Computed values

formula & space group & case & theory & remark & result \\
\hline
SbGa$_3$Se$_4$TeS & Cm & - & DFT-HSE06 & - & calculated density 4.646 g/cc; mean nearest-neighbour distance 2.418 Å; lattice parameter a 13.55 Å; cell length b 3.953 Å; unit-cell edge length c 12.70 Å; angle β between the conventional lattice vectors a and c 122.1 degrees \\
SrRhGa & P4/nmm & under biaxial strain of +0.75% in the (001) plane & HISS & without LO-TO splitting & highest phonon wavenumber at q = 0 (without LO–TO splitting) 234 cm-1 \\